platinum monogermanide in No. 198, on the lattice of CoGe / r2SCAN / density of states within about 0.2 eV of the Fermi level: 0.387 states/eV per atom
Zr4WC5 in R-3m, +1% biaxial strain in the (0001) plane / PBEsol / density of states within about 0.2 eV of the Fermi level: 0.245 states/eV per atom / energy relative to the unstrained cell: 3.824 meV/atom / mean in-plane stress, positive in tension: 5.088 GPa
PbLa2TiO6 in R32, at 6 GPa / LDA / volume: 15 Å³ per atom
VNbMo2O10 (vanadium niobium molybdenum oxide) in No. 99 / PBE / lattice constant a: 6.825 Å / lattice constant c: 4.386 Å / density: 4.030 g/cm³ / mean distance to the nearest neighbour: 1.762 Å / shortest distance from Mo to its first shell of neighbours: 1.783 Å / longest distance from Mo to its first shell of neighbours: 1.801 Å